First-principles data

Compound  Symmetry  Theory  Bulk/shear modulus ratio  Longitudinal sound velocity [km/s]  Shear wave velocity [km/s]  Average sound velocity [km/s]  Characteristic Debye temperature Θ [K]  Amorphous limit of the lattice thermal conductivity [W/(m·K)]
MgTe6O13  R-3, no. 148  r²SCAN  1.34  4.04  2.47  2.73  334  0.84